DFT results

amorphous InGaZnO4 of low density (5.24 g/cm³), Ga atom (bonded to 4 O; 3.33 Å from the defect) at an O vacancy holding one H (charge +1; as H on metal; the missing O was bonded to 1 In, 1 Ga and 1 Zn; nearest metals In at 2.1 Å, Zn at 2.4 Å, Ga at 3.3 Å, In at 3.5 Å and Zn at 3.7 Å) by HSE06 on r2SCAN geometries (remark: such values missed their lab check; a learned potential made the glass; includes a lasting rearrangement of the glass) -> ⁷¹Ga quadrupole coupling constant (C_Q) 15.2 MHz